Task: estimate the DFT-PBE result for fluorite-type barium dichloride (uniaxial strain ∥ [001]: -1.5%).
Answer: direction-averaged hole mass m$_{h}$ (harmonic mean) 1.213 m0, strain energy per atom 1.079 meV atom⁻¹ and uniaxial stress (+ tensile, − compressive) -0.637 GPa

Q: What does DFT-PBE give for Ga$_{2}$Al$_{3}$BP$_{6}$ [P3m1, No. 156]?
A: The direction-averaged hole mass m$_{h}$ (harmonic mean) is 0.326 m0.

Q: What does DFT-PBE give for LuIn$_{2}$GaO$_{6}$ [R3, No. 146] (remark: doubtful)?
A: The direction-averaged hole mass m$_{h}$ (harmonic mean) is 2.173 m0.

Task: estimate the DFT (LDA) result for Cd2SSe [R3m].
Answer: direction-averaged hole mass m$_{h}$ (harmonic mean) 0.171 m0

Q: What does DFT-PBE give for Ba$_{2}$CaTi$_{3}$O$_{9}$ [Amm2, No. 38] (-1.5% (001) biaxial strain) (remark: doubtful)?
A: The direction-averaged hole mass m$_{h}$ (harmonic mean) is 1.367 m0.

Task: estimate the DFT-PBEsol result for θ-aluminium oxide [C2/m, No. 12].
Answer: direction-averaged hole mass m$_{h}$ (harmonic mean) 4.152 m0

Task: estimate the DFT-PBEsol result for lead zirconate titanate 50/50 [I4/m, No. 87] (+1.5% (001) biaxial strain).
Answer: direction-averaged hole mass m$_{h}$ (harmonic mean) 0.628 m0, strain energy per atom 4.997 meV atom⁻¹ and mean in-plane stress (negative in compression) 4.142 GPa

Task: estimate the GFN1-xTB (tight binding) result for Si$_{5}$GeN$_{8}$ [Cc, No. 9] (+1% (001) biaxial strain).
Answer: direction-averaged hole mass m$_{h}$ (harmonic mean) 2.437 m0, strain energy per atom 2.338 meV atom⁻¹ and mean in-plane stress (negative in compression) 3.275 GPa

Task: estimate the DFT-PBEsol result for YSc$_{2}$In$_{2}$N$_{5}$ [R-3m, No. 166] (uniaxial strain ∥ [1-100]: -1%).
Answer: direction-averaged hole mass m$_{h}$ (harmonic mean) 0.416 m0, strain energy per atom 1.243 meV atom⁻¹ and uniaxial stress (+ tensile, − compressive) -3.115 GPa

Task: estimate the DFT-r2SCAN result for MgZnSi$_{2}$O$_{6}$ [Cm, No. 8] (in the unit cell of MgZnGe$_{2}$O$_{6}$) (remark: doubtful).
Answer: direction-averaged hole mass m$_{h}$ (harmonic mean) 6.840 m0

Q: What does DFT-PBE give for LiFeHfO$_{4}$ [I-4m2, No. 119] (remark: doubtful)?
A: The direction-averaged hole mass m$_{h}$ (harmonic mean) is 6.022 m0.

Q: What does PBE+D3(BJ) give for In$_{2}$SeS [P-3m1, No. 164] (-0.5% (0001) biaxial strain)?
A: The direction-averaged hole mass m$_{h}$ (harmonic mean) is 0.210 m0, the strain energy per atom is 0.531 meV atom⁻¹ and the mean in-plane stress (negative in compression) is -0.422 GPa.

Task: estimate the GFN1-xTB (tight binding) result for WMo$_{3}$S$_{8}$ [Pmm2, No. 25] (+3% (010) biaxial strain) (remark: doubtful: it relaxed to a cell whose proportions differ from the given one's by over 8%).
Answer: direction-averaged hole mass m$_{h}$ (harmonic mean) 0.855 m0, strain energy per atom 18.72 meV atom⁻¹ and mean in-plane stress (negative in compression) 5.418 GPa

Q: What does DFT-PBEsol give for CaGe$_{6}$N$_{8}$ [Imm2, No. 44]?
A: The direction-averaged hole mass m$_{h}$ (harmonic mean) is 1.478 m0.

Task: estimate the rSCAN result for zircon-type scandium orthophosphate (-1% (001) biaxial strain).
Answer: direction-averaged hole mass m$_{h}$ (harmonic mean) 2.260 m0

Task: estimate the GLLB-SC result for K$_{2}$PtC$_{2}$ [P-3m1, No. 164] (uniaxial strain ∥ [11-20]: +1%) (remark: doubtful).
Answer: direction-averaged hole mass m$_{h}$ (harmonic mean) 0.560 m0

Q: What does DFT-PBEsol give for NaAgFBr [R3m] (remark: doubtful)?
A: The direction-averaged hole mass m$_{h}$ (harmonic mean) is 1.056 m0.

Q: What does DFT-r2SCAN give for ScYSi$_{2}$O$_{7}$ [C2, No. 5] (in the unit cell of ScInSi$_{2}$O$_{7}$)?
A: The direction-averaged hole mass m$_{h}$ (harmonic mean) is 2.836 m0.

Q: What does LAK give for AlIn$_{3}$PAs$_{3}$ [Pm, No. 6] (under 4.5 GPa pressure)?
A: The direction-averaged hole mass m$_{h}$ (harmonic mean) is 0.216 m0.

Q: What does AM05 give for cubic SrTiO3 [Pm-3m] (+0.75% biaxial strain in the (001) plane) (remark: doubtful)?
A: The direction-averaged hole mass m$_{h}$ (harmonic mean) is 1.148 m0.

Task: estimate the r²SCAN+D4 result for Al$_{3}$GaP$_{4}$ [P-43m, No. 215].
Answer: direction-averaged hole mass m$_{h}$ (harmonic mean) 0.327 m0

Q: What does GLLB-SC give for tantalum mononitride [I4$_{1}$md, No. 109] (-1% (001) biaxial strain)?
A: The direction-averaged hole mass m$_{h}$ (harmonic mean) is 0.199 m0.

Task: estimate the PBE+U result for thortveitite-type zinc pyrovanadate (+2% (010) biaxial strain) (remark: doubtful).
Answer: direction-averaged hole mass m$_{h}$ (harmonic mean) 2.675 m0

Q: What does DFT-PBEsol give for Ba$_{2}$LaSbO$_{6}$ [R-3, No. 148] (+1.5% [1-100]/[11-20] shear strain) (remark: doubtful)?
A: The direction-averaged hole mass m$_{h}$ (harmonic mean) is 6.329 m0.

Task: estimate the DFT-PBE result for TiSiC$_{2}$ [Cm, No. 8] (under biaxial strain of +2.4% in the (001) plane, other dimensions fixed).
Answer: direction-averaged hole mass m$_{h}$ (harmonic mean) 0.995 m0, strain energy per atom 17.19 meV atom⁻¹ and mean in-plane stress (negative in compression) 9.245 GPa

Task: estimate the DFT-PBE result for silicon dioxide [C2/c, No. 15] (uniaxial strain ∥ [001]: -1.5%).
Answer: direction-averaged hole mass m$_{h}$ (harmonic mean) 2.485 m0

Task: estimate the PBE+D3 result for Ga$_{4}$TeSe$_{2}$S [R3m, No. 160] (-2.4% (0001) biaxial strain).
Answer: direction-averaged hole mass m$_{h}$ (harmonic mean) 0.253 m0

Task: estimate the DFT (LDA) result for WMo$_{3}$Te$_{8}$ [Imm2, No. 44].
Answer: direction-averaged hole mass m$_{h}$ (harmonic mean) 1.355 m0

Q: What does AM05 give for NaAgTa2O6 [R3] (at 2 GPa)?
A: The direction-averaged hole mass m$_{h}$ (harmonic mean) is 1.987 m0.

Task: estimate the DFT-PBE result for Y$_{3}$TlZnP$_{4}$ [P-43m, No. 215] (uniaxial strain ∥ [111]: +1.6%).
Answer: direction-averaged hole mass m$_{h}$ (harmonic mean) 0.820 m0, strain energy per atom 0.467 meV atom⁻¹ and uniaxial stress (+ tensile, − compressive) 0.355 GPa

Task: estimate the DFT-r2SCAN result for LaBiAl$_{2}$O$_{6}$ [P4$_{2}$/mcm, No. 132].
Answer: direction-averaged hole mass m$_{h}$ (harmonic mean) 0.958 m0

Task: estimate the WC result for HfMoO5 [Cm] (Cm order with 71% unlike pairs) (remark: doubtful).
Answer: direction-averaged hole mass m$_{h}$ (harmonic mean) 2.547 m0